Simulation summary

We ran HISS on a hafnium vacancy defect (VHf) in polar orthorhombic HfO2 (space group Pca21, No. 29) (net spin 1 μB at charge -1 and 0 μB at charge -2) and found that its generalised configuration coordinate offset ΔQ between the -1 and -2 charge states is 2.96 amu^½ Å and its largest atomic displacement between the -1 and -2 charge states is 0.23 Å.